Simulation summary

At the rev-vdW-DF2 level, C6H6 adsorbed on Mo(110) precovered with 4.5 CN per nm² (1.12 nm² cell) (remark: the layer rearranges into a higher form than its reference, and a lower one may exist) shows a shortest bond from adsorbate C to surface Mo of 2.24 Å and a longest C-C bond length within the adsorbate of 1.46 Å.